formula & symmetry & system & theory & remark & result & experiment \\
\hline
Ag5F4Br & I4/m, no. 87 & (100) surface plane, 7.8 Å thick & HSEsol & doubtful: the cells may differ in a second way, such as a distortion that only some of them made, so their differences needn't come from the stated change & E_vac − E_VBM 6.44 eV & - \\
SnHf2SSe5 & Cm, no. 8 & - & r2SCAN+rVV10+SOC & doubtful: the gap is so narrow that the bands may be inverted & reciprocal of the direction-averaged inverse hole effective mass 0.265 mₑ & - \\
IrRu & Pmma, no. 51 & (001) surface plane, 14.1 Å thick & DFT-r2SCAN & - & mean nearest-neighbour (NN) spacing 2.637 Å; height difference between the highest and lowest nuclei in the film 12.28 Å; minimum atomic pair distance r_min 2.602 Å & - \\
ScHfAu4 & C2/m & (010) surface, 3.5 Å film & r2SCAN+SOC & - & work function 4.30 eV & - \\
TiNiCu2 & P4/nmm & - & TM & doubtful: it includes the strain energy of another functional's geometry & formation energy from the elements -0.17 eV per atom & - \\
HfYN2 & R-3m, no. 166 & (11-20) surface plane, 9.8 Å thick & r2SCAN+SOC & - & surface energy per unit area 2.63 J m⁻² & - \\
MgY2Se3 & I4/mmm & (100) surface, 7.9 Å film & DFT-PBEsol & - & surface energy per unit area 0.99 J m⁻² & - \\
Mg3CrPt12 & P4/mmm & Co substituting for Pt (site 3 of 5), 1 in 24 & DFT-r2SCAN & doubtful: the cell isn't fully relaxed & electronic DOS in a window of about ±0.4 eV centered on the Fermi energy 0.784 states/eV per atom; DOS spin polarization near E_F 9.85 %; net spin magnetic moment per cell 7.89 μ_B; largest on-site spin moment 3.119 μ_B & - \\
Zr3N2S & P63/mmc, no. 194 & - & DFT (LDA) & - & electronic DOS in a window of about ±0.4 eV centered on the Fermi energy 0.310 states/eV per atom & - \\
GaSrBa2 & P4/mmm, no. 123 & (110) surface plane, 14.5 Å thick & DFT-r2SCAN & - & mean nearest-neighbour (NN) spacing 3.610 Å; height difference between the highest and lowest nuclei in the film 11.87 Å; minimum atomic pair distance r_min 3.381 Å & - \\
GaInSc2O6 & R-3, no. 148 & - & DFT-PBEsol & - & mean high-frequency relative permittivity 4.436; polarization-averaged long-wavelength refractive index 2.106; linear birefringence (e-ray index minus o-ray index) -0.140 & - \\
In2VZr3C2 & P3m1, no. 156 & (11-20) surface plane, 6.5 Å thick & r2SCAN+D3(BJ)-ATM & - & work function 3.29 eV & - \\
SnAl2Zn3Zr2 & F222, no. 22 & - & OFR2 & doubtful: it includes the strain energy of another functional's geometry & formation energy from the elements -0.41 eV per atom & - \\
chalcopyrite ZnSiAs2 & - & - & PET-OMat-S (machine-learned potential) & - & formation energy from the elements -0.19 eV per atom & formation enthalpy -92.9 kJ/mol \\
Rh3Ta & - & (111)-oriented slab, ~11 Å thick, outermost Rh replaced by Pd & DFT-HSE06 & - & work function 5.06 eV & - \\
CaAl2O4 & P21/m & Sc substituting for Ca, 1 in 4 & DFT-HSE06 & doubtful: it includes the strain energy of another functional's geometry & substitution energy E_sub 1.28 eV & - \\